compound	space group	system	functional	result
D0a TiCu₃	-	-2% [010] uniaxial strain	DFT-PBEsol	density of states within about 0.2 eV of the Fermi level 0.660 states/eV per atom; energy relative to the unstrained cell 2.304 meV/atom; uniaxial stress, positive in tension -3.089 GPa
ordered Ta₀.₅Nb₀.₅Mo₂	P-3m1, No. 164	-	HISS	density of states within about 0.2 eV of the Fermi level 0.436 states/eV per atom
Ni-Sn compound Ni₃Sn	I4/mmm, No. 139	(110) biaxial strain, ε = -3%	r2SCAN+rVV10	density of states within about 0.2 eV of the Fermi level 0.617 states/eV per atom; mean Fermi velocity 4.293 10⁵ m/s; energy relative to the unstrained cell 20.00 meV/atom; mean in-plane stress, positive in tension -7.929 GPa
La₂Y₂PSbBi₂	P2/m, No. 10	(100) biaxial strain, ε = -2.4%	DFT-PBEsol	density of states within about 0.2 eV of the Fermi level 0.189 states/eV per atom; energy relative to the unstrained cell 9.743 meV/atom; mean in-plane stress, positive in tension -2.189 GPa